| crystal | theory | remark | segregation energy referenced to the identical defect in bulk NiAl (negative values favor segregation) [eV] |
|---|---|---|---|
| diffusion of interstitial Ni along the Σ3(111)[1-10] symmetric tilt grain boundary of NiAl with the CsCl structure | GGA-PBEsol | not checked against measurements | -3.53 |